formula  symmetry  case  method  remark  A_iso(⁶⁹Ga) [MHz]  ⁶⁹Ga anisotropic hyperfine parameter b (A∥ = a + 2b) [MHz]
wurtzite GaN  P63mc  Os on Ga's site, charge +3, spin 1, about C3v symmetry, nucleus: Ga with 4 N at 1.91 to 2.07 Å, 3.27 Å from the atom with the most spin, mean of 6 alike  DD-PBE0 on HSE06 geometries  the isotropic part lacks core polarization  16.6  3.76